formula & symmetry & case & method & remark & result \\
\hline
Pt$_2$Se$_3$Te & P2$_1$/m & - & HSE06+D3(BJ) & - & theoretical band gap 0.00 eV \\
In$_2$GaAsSb$_2$ & I-4m2 & point defect Pb$_{In}$, on 1 of 10 sublattice sites & HSE & doubtful & energy of substitution 1.28 eV \\